Calculated properties

| compound | space group | system | theory | ¹⁴N isotropic hyperfine coupling constant [MHz] | axial part b of the ¹⁴N hyperfine interaction (A∥ = a$_{iso}$ + 2b) [MHz] | e²Qq/h (¹⁴N) [MHz] | ∫(ρ↑ − ρ↓) dV over the atom's Voronoi cell [electrons] |
|---|---|---|---|---|---|---|---|
| wurtzite AlN | P63mc | Si on Al's site next to Zn on Al's site, charge +1, spin 1/2, about C1 symmetry, nucleus: N with 3 Al at 1.90 to 1.91 Å and 1 Zn at 2.22 Å, with the most spin | PBEsol on HSE06 geometries | 11.0 | 19.4 | 3.74 | 0.410 |